With DFT (r2SCAN), we obtain for substitutional lanthanum on an tungsten site in a-W₅₀Si₂₀N₃₀ (averaged over sites) (remark: a learned potential made the glass) a Bader charge of La of 1.43 e, an atomic volume of La from Bader analysis of 17.8 Å^3, a magnetic moment of La of 0 Bohr magnetons and a shortest La–X distance (X = any atom) of 2.33 Å. With LC-ωPBE-D3(BJ)/SMD//B3LYP-D4, we obtain for the aqueous cleavage of the Ge-O bond of Ge(OH)F2-OSiH3 (a cluster model of SiGe's oxide) by HF with H3O⁺ (3 further explicit waters, etchant at 1 mol/L, its parts already together, associative path) (remark: this method missed its lab check) a Gibbs free energy of association of the separated reactants into the reactant complex at 25 °C of 29.4 kJ mol⁻¹, a relative Gibbs energy of intermediate 1 (adduct, 25 °C, separated reactants = 0) of 12.8 kJ mol⁻¹, a free energy of the second transition state (Ge–O bond formation and hydrogen transfer) with respect to the isolated reactants at 25 °C of 31.2 kJ mol⁻¹, a relative Gibbs energy of the adduct INT2 (25 °C, separated reactants as zero) of -5.7 kJ mol⁻¹, a Gibbs free energy change for forming the third intermediate (adduct) from the isolated reactants at 25 °C of 2.4 kJ mol⁻¹ and a fourth transition-state free energy with respect to infinitely separated reactants (germanium–oxygen bond cleavage, 25 °C) of 36.1 kJ mol⁻¹. With ωB97M-V//r²SCAN+rVV10, we obtain for the reaction OH* + H2S → SH* + H2O (surface group's replacement) on hydroxylated bixbyite In2O3(111), with 3.4 bridging OH per nm² (1.78 nm² cell) (remark: not checked against measurements; a barrierless path may exist; the product isn't quite the equation's; the saddle may be that of another motion) a ΔE‡ (from an intermediate) of 0.15 eV, an ETS − E(separated reactants) of -0.52 eV, a barrier for the back reaction out of an intermediate of 0.55 eV and an overall reaction barrier, maximum energy rise from any state to a subsequent state, including product desorption of 0.49 eV. With r²SCAN+rVV10, we obtain for SnO in P4/nmm (litharge structure, in tension along [001], other stresses relaxed) a transverse strain ε_[100] under an applied tensile strain of 13.8% of -0.7 %, a transverse strain ε_[100] under an applied tensile strain of 15% of -0.7 %, a transverse strain ε_[100] under an applied tensile strain of 17.5% of -0.8 % and a transverse strain ε_[100] under an applied tensile strain of 20% of -0.9 %.